{"compound": "Ta2MoVC4", "space_group": "C2/m, no. 12", "system": "biaxial ε∥ = -1%, (001) plane", "method": "PW91", "density of states within about 0.2 eV of the Fermi level [states/eV per atom]": 0.369}